At the HSE06+D3(BJ) level, Te incorporated on the Se sublattice (site 1 of 2) in NbSe₂Br₂ (space group C2/m) (sublattice concentration 1/20) (remark: doubtful: it includes the strain energy of another functional's geometry) shows a substitution energy E_sub of 0.56 eV.